A (001) film of ScVSb (about 13 Å thick (on the ordered crystal's own axes), with Y for the outermost Sc) was studied in DFT (r2SCAN), where its density of states N(E) averaged over approximately EF ± 0.2 eV equals 0.648 states/eV per atom, its spin polarisation near the Fermi level equals -1.38 % and its largest local spin magnetic moment μ_spin equals 0.501 μ_B.

a Na2O3U(010) slab (C2/m, No. 12) (10.2 Å thick) was studied in hybrid DFT (HSE06), where its electron affinity χ equals 1.7 eV.

Within DFT (r2SCAN), Cu substituting for Ni (site 3 of 3) in Ca2IrNi4Sb3 (C222) (1 in 12) is found to have a substitutional energy of 0.2 eV.

Within SCAN+rVV10, C substituting for N (site 2 of 7) in YSc5AlN7 (Cm) (1 in 14) is found to have a theoretical highest occupied to lowest unoccupied eigenvalue gap of 0.000 eV.

a Cs2F6Ti(110) slab (Fm-3m, No. 225) (6.4 Å thick) was studied in DFT-PBEsol, where its surface energy γ equals 0.1 J m-2.

a rutile O2V(001) slab (4.2 Å thick) was studied in DFT-PBEsol, where its density of states N(E) averaged over approximately EF ± 0.2 eV equals 0.367 states/eV per atom, its spin polarisation near the Fermi level equals 97.42 % and its largest local spin magnetic moment μ_spin equals 0.577 μ_B.

Within hybrid DFT (HSE06), the (100) surface of TiMnO4 (I-4m2) (3.7 Å film) is found to have an electron affinity χ of 5.5 eV.

InSbTe3 (Pnma) was studied in r2SCAN+rVV10+SOC, where its theoretical Eg (direct) equals 0.753 eV.

Within rev-vdW-DF2, a PtRh(101) slab (P4/nmm, No. 129) (10.2 Å thick) is found to have a theoretical E_gap of 0.0 eV.

Within DFT (r2SCAN), iron-site gallium (GaFe) in double perovskite Ba2FeO6W (Fm-3m, No. 225) (1 in every 4 substituted) is found to have a density of states N(E) averaged over approximately EF ± 0.4 eV of 0.134 states/eV per atom, a spin polarisation near the Fermi level of -98.08 %, a total spin magnetic moment of the cell of 11 μ_B and a largest local spin magnetic moment μ_spin of 3.688 μ_B.

A neutral S vacancy (next to 3 Cd and 1 Hg) in Cd3Hg2ZnS6 (P3m1) (48-atom cell) was studied in DD-r2SCANH, where its theoretical maximum gap around the Fermi energy equals 1.844 eV and its theoretical highest occupied to lowest unoccupied eigenvalue gap equals 1.844 eV.

Within PBEsol+D3(BJ), a BiCa2LaO6(11-20) slab (R-3, No. 148) (12.0 Å thick) is found to have a theoretical E_gap of 1.7 eV.

Within PET-OMat-S (machine-learned potential), sulfur-site selenium (SeS) (3-fold site) in CuLaS2 (P21/c, No. 14) (1 in every 16 substituted) is found to have a substitutional energy of 0.2 eV.

Cd2Cu4Se5Si2Te3 (Cm, No. 8) was studied in DFT (r2SCAN), where its ρ_calc equals 5.472 g/cm^3, its mean nearest-neighbour (NN) spacing equals 2.440 angstrom, its lattice parameter a equals 11.65 angstrom, its unit cell dimension b equals 8.321 angstrom, its unit-cell edge length c equals 8.220 angstrom and its conventional unit-cell parameter β equals 90.37 degrees.

Within DFT (r2SCAN), Te substituting for Cu in Cu3AsS4 (P-43m) (1 in 12) is found to have a substitutional energy of 2.8 eV.

Within r2SCAN+D3(BJ)-ATM, BrCl3I4Zr4 (P1, No. 1) is found to have a heat of formation of -1.6 eV atom⁻¹.

scheelite-type BaO4W was studied in DFT (r2SCAN), where its lattice parameter a equals 5.653 angstrom, its unit-cell edge length c equals 12.66 angstrom, its ρ_calc equals 6.323 g/cm^3, its mean nearest-neighbour (NN) spacing equals 1.952 angstrom and its minimum atomic pair distance r_min equals 1.794 angstrom. Experimentally, it has a = 5.6, c = 12.639 Å (H0_4 type, tetragonal, X-ray diffraction) and a density of 6.35 g/cm³ (tetragonal).

Within DFT-PBEsol, a CrN5Nb4(100) slab (I4/m, No. 87) (6.9 Å thick) is found to have a surface energy γ of 1.8 J m-2.

A neutral manganese-on-gallium antisite (MnGa) in GaMn2W (Fm-3m, No. 225) (32 atoms per supercell) was studied in DFT-PBEsol, where its avg. 1NN radial relaxation around the defect (+ outward, − inward) equals -0.057 angstrom and its largest displacement of a host atom equals 0.057 angstrom.

Within DFT (r2SCAN), SnSi3O8 (P-4m2) (remark: doubtful: the cell and its end members may not have kept one structure) is found to have a SiO2–SnO2 mixing energy (Fd-3m endmembers as reference) of 34.26 meV atom⁻¹.

A neutral gallium monovacancy (VGa) (site 1 of 2) in Al2Ga3N6Sc (P-4m2, No. 115) (48 atoms per supercell) was studied in DFT-PBEsol (remark: doubtful: the cell, or its vacuum, may be too small for this result), where its total spin magnetic moment of the cell equals 1 μ_B and its largest local spin magnetic moment μ_spin equals 0.366 μ_B.

Within DFT (LDA), Al3Ir (P63/mmc, No. 194) is found to have a density of states N(E) averaged over approximately EF ± 0.4 eV of 0.231 states/eV per atom.

Within DFT-PBEsol, neutral interstitial boron (B_i) in Pd3S2Sb2 (I213, No. 199) (28 atoms per supercell) is found to have a density of states N(E) averaged over approximately EF ± 0.4 eV of 0.358 states/eV per atom.

Within DFT-PBEsol, tantalum-site niobium (NbTa) (site 3 of 3) in Ru3Ta5 (P4/mmm, No. 123) (1 in every 20 substituted) is found to have a density of states N(E) averaged over approximately EF ± 0.4 eV of 0.978 states/eV per atom.

Within hybrid DFT (HSE06), a neutral O vacancy in K2MoO2S2 (C2/c) (28-atom cell, from the pure elements) is found to have a formation energy E_f of 4.3 eV.

Within DFT (r2SCAN), a Bi2Ti(101) slab (I4/mcm, No. 140) (4.5 Å thick) is found to have an electron work function of 4.2 eV.

CdPb5S6 (C2/m, No. 12) was studied in BEEF-vdW, where its theoretical E_gap equals 1.0 eV.

Ag2AlY4Zn (R-3m, No. 166) was studied in hybrid DFT (HSE06) (remark: doubtful: it includes the strain energy of another functional's geometry), where its heat of formation equals -0.4 eV atom⁻¹.

Silver-site mercury (HgAg) in AgBiSn (F-43m, No. 216) (1 in every 8 substituted) was studied in PET-OMat-S (machine-learned potential), where its substitutional energy equals 0.3 eV.

Within hybrid DFT (HSE06), B2Cu2HgSe8Zn3 (C2, No. 5) is found to have a theoretical E_gap of 1.6 eV.

A B substitutional on Cu (site 2 of 2) in enargite-type copper selenophosphate (dopant: B, 16.7%) was studied in DFT (r2SCAN), where its lattice parameter a equals 7.538 angstrom, its unit cell dimension b equals 6.855 angstrom, its unit-cell edge length c equals 6.257 angstrom, its mean dopant–neighbour distance over the 4 closest atoms equals 2.082 angstrom and its ΔV_atom/V_atom equals -1.556 %.

Silver-site copper (CuAg) in Ag2AuSn (P4/mmm, No. 123) (1 in every 16 substituted) was studied in hybrid DFT (HSE06) (remark: doubtful: it includes the strain energy of another functional's geometry), where its substitutional energy equals 0.2 eV.